We ran DFT-HSE06 on ScRbF2BrCl in I4/mmm and found that its isotropic aggregate V_P is 4.632 km s⁻¹, its shear sound speed (polycrystalline) is 2.542 km s⁻¹ and its Debye temperature derived from elastic moduli is 290.3 K.

When Mg3CdSeTe3 in Amm2 is calculated with DFT-PBEsol, the bulk elastic modulus is 40 GPa.

When AuTlI2Br2 in C2/c is calculated with DFT (LDA), the calculated bandgap energy is 0.30 eV.

When Mo3NbTa2 in P4/mmm is calculated with r²SCAN+SOC, the average DOS within approximately ±0.4 eV of the Fermi level is 0.716 states/eV per atom.

We ran DFT-PBEsol on Al3CuLa2 in P3m1 (remark: doubtful) and found that its Drude ħω_p (c-axis component) is 2.357 eV.

When BaSr5Si2O10 in Fmm2 (-3.6% biaxial strain in the (001) plane) is calculated with DFT-r2SCAN, the d_max from Si to its first coordination shell is 1.635 Å and the lattice strain Δd/d_0 of the (001) planes is 3.740 %.

When Ga3P2Sb in Imm2 is calculated with DFT-PBEsol (remark: doubtful), the static ε_r is 15.3.

When CuAgV2 in P4mm is calculated with SOGGA11, the cell volume per atom is 15.0 Å³/atom.